Simulation summary

## In8Al2As8BiSb (space group Pm)
PBEsol results
energy of mixing from In4AlAs4Sb and In4AlAs4Bi in the R3m structure: 0.279 meV/atom